| formula | symmetry | case | method | result |
|---|---|---|---|---|
| NbHf4C3N2 | R-3m | - | SevenNet-0 (machine-learned potential) | elastic constant C44 137.1 GPa; Poisson's ratio (Hill average) 0.306; longitudinal speed of sound in a polycrystal 6.011 km/s; transverse speed of sound in a polycrystal 3.179 km/s; elastic Debye temperature 462.3 K |
| Cu2BeSiTeSe3 | P1 | P1 order with 67% unlike pairs | DFT-PBEsol | volume 21 Å³ per atom |
| Cr2BaAs2O8 | P1 | - | PBE+U | formation energy -2.2 eV per atom |
| Co6TaMg | P4/mmm | - | DFT (r2SCAN) | formation energy 0.1 eV per atom |